Computed values

| formula | symmetry | method | harmonic mean of the directional hole effective masses [mₑ] |
|---|---|---|---|
| Ti4MgCaO10 | #38 | r2SCAN | 2.406 |